At the BEEF-vdW on rev-vdW-DF2 geometries level, an ordered monolayer of the phosphonic acid C12H24F3O3P (R-PO(OH)2 → RPO3H* + ½ H2, R = 12,12,12-trifluorododecyl) on pristine (110) facet of Mo (coverage 4.77 molecules nm⁻², 1 per surface cell) (remark: not checked against measurements) shows a reaction energy per molecule relative to the uncoated surface and gas-phase molecules (negative = favorable) of -3.06 eV and a work function of the bare surface of 4.79 eV.

At the rev-vdW-DF2 level, an ordered monolayer of the phosphonic acid C8H19O3P (R-PO(OH)2 → RPO3H* + ½ H2, R = octyl) on bare Cu(111) (3.64 molecules per nm², 1 per cell) (remark: not checked against measurements) shows a reaction energy per molecule relative to the uncoated surface and gas-phase molecules (negative = favorable) of -1.89 eV, a SAM formation energy per area vs the unfunctionalized surface and gas-phase precursor (favorable when negative) of -6.9 eV/nm² and a work function of the bare surface of 5.07 eV.

According to rev-vdW-DF2, an ordered monolayer of the amine C6H7N (R-NH2 → RNH2*, R = phenyl) on clean monoclinic HfO2(001) (coverage 3.79 molecules nm⁻², 2 per surface cell) (remark: not checked against measurements) has a reaction energy per molecule relative to the uncoated surface and gas-phase molecules (negative = favorable) of -1.67 eV and a SAM formation energy per area vs the unfunctionalized surface and gas-phase precursor (favorable when negative) of -6.3 eV/nm².

At the BEEF-vdW on rev-vdW-DF2 geometries level, an ordered monolayer of the thiol C4H10S (R-SH → RS* + ½ H2, R = butyl) on pristine (0001) facet of Ru (coverage 4.54 molecules nm⁻², 2 per surface cell) (remark: not checked against measurements) shows a reaction energy per molecule relative to the uncoated surface and gas-phase molecules (negative = favorable) of -1.89 eV and a work function of the bare surface of 5.23 eV.

At the BEEF-vdW on rev-vdW-DF2 geometries level, an ordered monolayer of the phosphonic acid C12H11O3P (R-PO(OH)2 → RPO3H* + H*, R = biphenyl-4-yl, H* on a surface anion) on clean monoclinic WO3(001) (coverage 3.69 molecules nm⁻², 2 per surface cell) (remark: not checked against measurements; protons moved, so the layer isn't quite the equation's product) shows a reaction energy per molecule relative to the uncoated surface and gas-phase molecules (negative = favorable) of -1.85 eV.

According to BEEF-vdW on rev-vdW-DF2 geometries, an ordered monolayer of the alcohol C12H26O (R-OH → RO* + H*, R = dodecyl, H* on a surface anion) on clean monoclinic ZrO2(-111) (coverage 4.51 molecules nm⁻², 2 per surface cell) (remark: not checked against measurements; protons moved, so the layer isn't quite the equation's product) has a reaction energy per molecule relative to the uncoated surface and gas-phase molecules (negative = favorable) of -1.51 eV.

At the optB88-vdW on rev-vdW-DF2 geometries level, an ordered monolayer of the amine C4H11N (R-NH2 → RNH2*, R = butyl) on pristine anatase TiO2(101) (coverage 2.58 molecules nm⁻², 1 per surface cell) (remark: not checked against measurements) shows a reaction energy per molecule relative to the uncoated surface and gas-phase molecules (negative = favorable) of -1.71 eV.

At the rev-vdW-DF2 level, an ordered monolayer of the phosphonic acid C2H7O3P (R-PO(OH)2 → RPO3H* + H*, R = ethyl, H* on a surface anion) on bare α-Al2O3(0001) (5.11 molecules per nm², 1 per cell) (remark: not checked against measurements; protons moved, so the layer isn't quite the equation's product; includes a rearrangement of the surface) shows a reaction energy per molecule relative to the uncoated surface and gas-phase molecules (negative = favorable) of -3.52 eV and a SAM formation energy per area vs the unfunctionalized surface and gas-phase precursor (favorable when negative) of -18.0 eV/nm².

According to r²SCAN+rVV10 on rev-vdW-DF2 geometries, an ordered monolayer of the silanetriol C11H24O3Si (O-H* + R-Si(OH)3 → O-Si(OH)2R* + H2O, R = undec-10-enyl) on α-quartz SiO2(0001) surface with a geminal silanol density of 9.7 nm⁻² (coverage 4.87 molecules nm⁻², 1 per surface cell) (remark: not checked against measurements; the silanes aren't cross-linked; includes a rearrangement of the surface) has a reaction energy per molecule relative to the uncoated surface and gas-phase molecules (negative = favorable) of -1.33 eV.

At the BEEF-vdW on rev-vdW-DF2 geometries level, an ordered monolayer of the thiol C12H26S (R-SH → RS* + ½ H2, R = dodecyl) on pristine (110) facet of W (coverage 4.72 molecules nm⁻², 1 per surface cell) (remark: not checked against measurements) shows a reaction energy per molecule relative to the uncoated surface and gas-phase molecules (negative = favorable) of -2.86 eV and a work function of the bare surface of 5.07 eV.

According to BEEF-vdW on rev-vdW-DF2 geometries, an ordered monolayer of the phosphonic acid C11H25O3P (R-PO(OH)2 → RPO3H* + ½ H2, R = undecyl) on pristine (0001) facet of Co (coverage 3.81 molecules nm⁻², 1 per surface cell) (remark: not checked against measurements) has a reaction energy per molecule relative to the uncoated surface and gas-phase molecules (negative = favorable) of -1.56 eV and a work function of the bare surface of 5.14 eV.

At the BEEF-vdW on rev-vdW-DF2 geometries level, an ordered monolayer of the thiol C2H6S (R-SH → RS* + ½ H2, R = ethyl) on bare (100)-oriented TiN surface (coverage 3.74 molecules nm⁻², 1 per surface cell) (remark: not checked against measurements) shows a reaction energy per molecule relative to the uncoated surface and gas-phase molecules (negative = favorable) of -0.93 eV and a work function of the bare surface of 3.15 eV.

According to r²SCAN+rVV10 on rev-vdW-DF2 geometries, an ordered monolayer of the thiol C6H5F9S (R-SH → RS* + H*, R = 1H,1H,2H,2H-perfluorohexyl, H* on a surface anion) on bare (111)-oriented Cu2O surface (coverage 1.61 molecules nm⁻², 1 per surface cell) (remark: not checked against measurements; a non-stoichiometric surface may be more stable; includes a rearrangement of the surface) has a reaction energy per molecule relative to the uncoated surface and gas-phase molecules (negative = favorable) of -2.80 eV.